Formula & Symmetry & Functional & Result & measured \\
\hline
1T-RhTe$_{2}$ & P$\bar{3}$m1 & PET-OMat-S (machine-learned potential) & formation energy -0.40 eV/atom & - \\
β-Si$_{3}$N$_{4}$ & - & hybrid DFT (HSE06) & calculated band gap 5.78 eV & Si3N4 (amorphous): band gap = 5.0 eV (298 K) \\